At the r²SCAN level, Ba3Y2Mn4O11 (space group I4/mmm) shows a formation energy of -2.82 eV per atom.
At the r²SCAN level, Li3CoH6 (space group Fm-3m) (no spin) shows a formation energy of -0.36 eV per atom.
At the r²SCAN level, MgMnNi2 (space group Fm-3m) shows a formation energy of -0.20 eV per atom.
According to r²SCAN+rVV10, mercury(II) bromide iodide (space group Cm) has a formation energy of -0.43 eV per atom.